Computed values

An O atom (neighbours Zn at 1.94 Å (which has 4 O), Zn at 1.98 Å (4 O), Zn at 2.02 Å (5 O), In at 2.13 Å (5 O)) in amorphous InZnO_x (In/Zn = 1/5) (non-defective cell, melt-quench realization 2, spectrum broadened by 1 eV, photon energies calibrated using the experimental ZnO peak) was studied in r²SCAN with half a core hole (remark: not checked against measurements; a learned potential made the glass), where its absolute height of the 1st of 3 peaks in the oxygen K-edge absorption spectrum equals 1.04 Mb, its O K-edge absorption cross section at the 2nd of 3 peaks equals 1.11 Mb and its oxygen K-edge X-ray absorption cross section at peak 3 of 3 equals 0.57 Mb.
Within HISS, a Si dangling bond back-bonded to three N atoms near the Si₃N₄/GaN(11̄00) interface (a-Si₃N₄ side of interface 1, d = 4.5 Å) (remark: one site in one model; shallow levels aren't counted) is found to have a charge state with minimum formation energy at the GaN VBM of 1 e and a stable defect charge state at EF = EC of GaN of -1 e.
Within PBE0-D3(BJ)/SMD//B3LYP-D4, the cleavage of the Si–H bond in the SiH(GeH₃)(OH)–H cluster model of SiGe by HF₂⁻ in aqueous solution (microsolvated by 3 extra waters, 1 mol/L etchant, associative route) (remark: this method missed its lab check; the change with temperature is unreliable) is found to have a per-bond log10 TST rate (rate in s⁻¹) for 1 M etchant at T = 80 °C of 2.6.
An ordered monolayer of the thiol C8H18S (R-SH → RS* + H*, R = octyl, H* on a surface anion) on adsorbate-free RuO₂(110) (2.55 molecules/nm², 1 per cell) was studied in rev-vdW-DF2 (remark: not checked against measurements; r2SCAN+rVV10's magnetism here may be an artefact), where its work function of the bare surface equals 5.70 eV.
Within r²SCAN on HSE06 geometries, Os on Ti's site in tetragonal SrTiO3 [I4/mcm] (charge +1, spin 3/2, about C1 symmetry, nucleus: O with 1 Os at 1.93 Å, 1 Ti at 2.05 Å and 2 Sr at 2.66 to 2.76 Å, 1.93 Å from the atom with the most spin, mean of 2 alike) (remark: some of the distortion may be the host's own) is found to have a ¹⁷O quadrupole coupling constant of -3.88 MHz and a local spin population from Voronoi analysis of 0.167 electrons.
the elementary step CH₃CH₂OH* → CH₂CH₂OH* + H* on Rh(111) precovered with 1.9 cyclopentadienyl groups per nm² (surface cell area 1.57 nm²) was studied in RPBE//rev-vdW-DF2 (remark: any barrier to entering the layer is left out), where its TS energy vs. gas-phase reactant equals 1.29 eV.
Within HSE06 (partly with r²SCAN force constants) + T-matrix and Boltzmann transport, C replacing O (C_O) in B4 zinc monoxide (q = +4, C relaxed into a vacancy–C_i-like complex, phonon–electron scattering omitted, n_def = 1 × 10^20 cm^-3) (remark: the same calculation in r2SCAN missed its lab check on dopants that give free carriers; the defect's scattering is probably a little low; from a small supercell, whose images affect the defect strongly; the longest shear waves are probably too slow; rough, as an atom is too loosely held to be harmonic; the force constants are rough) is found to have a mean defect scattering rate of 0.5 THz phonons of 3.4 ns⁻¹ and a mean defect scattering rate of 1 THz phonons of 150 ns⁻¹.
Within DFT-PBEsol, the band of the O-H stretch of OH bonded to Si (one mode per cell) at the reacting site before the step Ga-O-H* + HfCl4 → Ga-O-HfCl3* + HCl (earlier: GaMe3 binds at O-H and loses Me as CH4, then H2O replaces the grafted group's Me with OH, releasing CH4 (twice)) on alpha-cristobalite SiO₂ (101) surface carrying 4.9 × 10¹⁴ single silanols/cm² (cell area 1.6 nm²) (remark: not checked against measurements; another conformer than in r2SCAN+rVV10; rough, from few k-points) is found to have an infrared intensity per cell, sum of the two in-plane polarizations of 410 km/mol.